First-principles data

compound; space group; method; result
Li2TbO2; I4/mmm, tetragonal; PBEsol, harmonic; "lowest Γ-point optical phonon frequency (PBEsol, negative if imaginary) 158 cm^-1; highest zone-centre vibrational frequency in PBEsol neglecting LO–TO splitting 666 cm^-1; PBEsol-calculated frequency of the lowest-lying cell-doubling phonon (negative for an unstable mode) 68 cm^-1; largest imaginary phonon frequency from PBEsol (shown as negative, 0 if none) 0 cm^-1; maximum phonon frequency (PBEsol) 734 cm^-1; mean vibrational frequency calculated with the PBEsol functional 373 cm^-1"
Lu2ScIr3; P-3m1, trigonal; anisotropic Eliashberg theory in PBEsol; superconducting critical temperature Tc (anisotropic Migdal–Eliashberg) 0.0 K